According to DFT (LDA), Hg substituting for Al in Zn7Al (Fm-3m) (1 in 4) has an electronic density of states near the Fermi level (within about 0.4 eV) of 0.311 states/eV per atom.